Computed values

formula	space group	theory	ΔHf [eV/atom]
Cs4I3Cl	P4/mmm	r2SCAN+rVV10	-1.91